Computed values

optB88-vdW//r²SCAN+rVV10 predicts that tetrakis(dimethylamido)hafnium adsorbed on a full inhibitor layer of ethanol (bound by EtOH + OH* → C2H5O* + H2O; 5.4 per nm²), less one molecule per cell, on amorphous Al2O3 with 7.2 OH per nm² (1.11 nm² cell) (remark: not checked against measurements; one patch of a glass that a learned potential made; the slab has a lower form) has a ΔE_ads for the molecularly adsorbed state (negative = stable) of -1.19 eV. optB88-vdW//r²SCAN+rVV10 predicts that tricarbonyl(trimethylenemethane)ruthenium adsorbed on a full inhibitor layer of hexanethiol (bound by HexSH → C6H13S* + ½ H2; 6.1 per nm²) on clean (111) surface of copper (1.48 nm² cell) (remark: not checked against measurements) has a ΔE_ads for the molecularly adsorbed state (negative = stable) of -0.37 eV. optB88-vdW//r²SCAN+rVV10 gives Mo(CO)6 adsorbed on a full inhibitor layer of isopropanol (bound by iPrOH → C3H7O* + ½ H2; 4.0 per nm²) on clean (110) surface of tungsten (1.48 nm² cell) (remark: not checked against measurements; it binds more strongly between the inhibitors) a ΔE_ads for the molecularly adsorbed state (negative = stable) of -0.59 eV. r²SCAN+rVV10 gives bis(ethylcyclopentadienyl)ruthenium adsorbed on a full inhibitor layer of benzoic acid (bound by PhCOOH + NH2* → C7H5O2* + NH3; 4.3 per nm²) on non-crystalline Si3N4 with 4.3 surface NH2 and 4.3 surface NH per square nanometer (1.16 nm² cell) (remark: not checked against measurements; one patch of a glass that a learned potential made; the slab has a lower form) a ΔE_ads for the molecularly adsorbed state (negative = stable) of -0.70 eV. r²SCAN+rVV10 predicts that RuO4 adsorbed on a full inhibitor layer of 3-hexyne (bound by hexyne → C6H9* + ½ H2; 2.8 per nm²) on clean TiN (100) facet (1.78 nm² cell) (remark: not checked against measurements; its electronic state is in doubt) has a ΔE_ads for the molecularly adsorbed state (negative = stable) of -4.76 eV. HSE06-D3(BJ)//r²SCAN+rVV10 gives trichloro(cyclopentadienyl)hafnium adsorbed on amorphous WO3 with 4.1 OH/nm² (model of the native oxide on W) (1.46 nm² cell) (remark: not checked against measurements; one patch of a glass that a learned potential made) a ΔE_ads for the molecularly adsorbed state (negative = stable) of -1.34 eV. r²SCAN+rVV10 predicts that bis(ethylbenzene)molybdenum adsorbed on a full inhibitor layer of butylphosphonic acid (bound by BuPO3H2 + OH* → PC4H10O3* + H2O; 3.4 per nm²), less one molecule per cell, on amorphous SiO2 with 4.1×10¹⁴ OH/cm² (1.45 nm² cell) (remark: not checked against measurements; a better pose may have been missed; one patch of a glass that a learned potential made; the slab has a lower form) has a ΔE_ads for the molecularly adsorbed state (negative = stable) of -0.76 eV. rev-vdW-DF2//r²SCAN+rVV10 predicts that tricarbonyl(2,3-dimethylbutadiene)ruthenium adsorbed on clean (110) surface of molybdenum (1.12 nm² cell) (remark: this method missed its lab check on desorption) has a ΔE_ads for the molecularly adsorbed state (negative = stable) of -5.07 eV.